PET-OMAD-S (machine-learned potential) run on Ga3AsSb2 (Imm2), +1% uniaxial strain parallel to [010] finished: energy relative to the unstrained cell = 0.683 meV/atom, uniaxial stress, positive in tension = 0.815 GPa
GFN1-xTB (tight binding) run on cubic aluminum arsenide, (001) biaxial strain, ε = +1.5% finished: energy relative to the unstrained cell = 2.182 meV/atom, mean in-plane stress, positive in tension = 1.049 GPa
PBEsol run on B4 magnesium oxide, +0.8% uniaxial strain parallel to [11-20] finished: energy relative to the unstrained cell = 0.230 meV/atom, uniaxial stress, positive in tension = 0.724 GPa
MACE-MPA-0+D3(BJ) (machine-learned potential) run on KLaHf2O6 (I-42m), -1.5% uniaxial strain along [001] finished: energy relative to the unstrained cell = 2.670 meV/atom, uniaxial stress, positive in tension = -4.296 GPa